Calculated properties

one-shot HSE06 on r2SCAN+rVV10 orbitals and geometries predicts that an isolated slab with 6 metal-atom layers built from bulk P21/c ZrO<sub>2</sub> in the (-101) orientation (adsorbate-free) (remark: not checked against measurements) has a surface formation energy (mean of both faces) of 1.31 J m-2 and a relative energy ΔE referenced to monoclinic P21/c bulk of 483.1 meV per cation. LAK on r2SCAN geometries predicts that a Zn atom (neighbours O at 1.95, 1.98 and 2.11 Å; nearest metal Zn at 2.73 Å; 2.84 Å from the defect) with the most spin in its sphere at an O vacancy holding one H (charge 0; as H on metal; the missing O was bonded to 1 Ga and 2 Zn; nearest metals Ga at 1.8 Å, Zn at 2.1 Å, Zn at 2.7 Å, Zn at 2.8 Å and Zn at 3.7 Å) in a-In–Ga–Zn–O with cation ratio In:Ga:Zn = 1:1:2 (remark: a learned potential made the glass; it may ionize in a larger cell; this form is never the stable one in HSE06) has a s contribution to the local spin moment in the PAW sphere of 0.100 electrons, a p-projected spin density integrated over the atomic PAW sphere of 0.057 electrons and a d-projected spin population within the atomic PAW sphere of -0.004 electrons. r2SCAN meta-GGA predicts that a Ga atom (bonded to 4 O; 2.80 Å from the defect) at interstitial H (charge +1; as a hydroxyl; nearest metals In at 2.6 Å, In at 2.6 Å, In at 2.7 Å, Ga at 2.8 Å and Ga at 2.8 Å) in amorphous InGaZnO4 of low density (5.53 g/cm³) (remark: not checked against measurements; a learned potential made the glass; includes a lasting rearrangement of the glass; without the cell's charged background, about 0.2 eV higher per unit of positive charge; with the core hole its sign may differ) has a Ga 1s XPS binding energy shift (initial-state approximation) referenced to the mean of all Ga sites in the defect-free film of 0.06 eV and a defect-induced initial-state shift in the Ga 1s binding energy of the same atom of -0.23 eV. HSE06 hybrid DFT gives wurtzite AlN:In with 8.33% cation substitution and In columns running along the c axis (no applied stress or strain, modeled with an Al<sub>44</sub>In<sub>4</sub>N<sub>48</sub> cell) (remark: not checked against measurements) an a-axis lattice parameter of 3.138 Å and a c-axis lattice constant of 5.031 Å. rev-vdW-DF2//r2SCAN+rVV10 predicts that the reaction [CHO2]* + MoCl5 → Cl* + [CHO2]MoCl4* at a full inhibitor layer of HCOOH (bound by HCOOH → CHO2* + ½ H2; 7.2 per nm²) on clean Mo(110) (1.54 nm² supercell) (remark: not checked against measurements; from a constrained structure, not a true saddle; the constraint may raise the top) has a transition-state energy relative to the separated reactants of -0.32 eV. LAK on r2SCAN geometries gives an O atom (bonded to 2 In and 1 Ga at 1.89 to 2.12 Å) in a-In–Ga–Zn–O with cation ratio In:Ga:Zn = 4:1:1 (quenched, defect-free, sample ID 2) (remark: such values missed their lab check; a learned potential made the glass) a nuclear quadrupole coupling constant C_Q of ¹⁷O of 4.92 MHz. PBE0-D3(BJ)//ωB97X-D3(BJ) gives the gas-phase oxidative addition WCp2 + SiH4 → WH(SiH3)Cp2 (remark: the same calculation in ωB97M-V missed its lab check on activation energies; part of the path wasn't followed, so the barrier may be higher; strong spin-orbit coupling is left out) a transition-state enthalpy at 298 K (relative to the separated reactants, triplet path) of 29.9 kJ/mol. ωB97M-V/SMD//B3LYP-D4 gives Si nitride Si-N bond cleavage by NH<sub>2</sub>O⁻ (Si(NHSiH<sub>3</sub>)<sub>3</sub>-NH<sub>2</sub> cluster, aqueous phase) (explicit solvation by 3 further H2O, 1 mol dm⁻³ etchant, by an associative mechanism) (remark: this method missed its lab check) an electronic energy of INT3 (adduct) relative to the separated reactants of -51.5 kJ/mol, a TS4 electronic energy relative to infinitely separated reactants (Si-N bond scission) of -39.5 kJ/mol and an electronic energy of the product complex relative to the isolated reactants of -110.0 kJ/mol.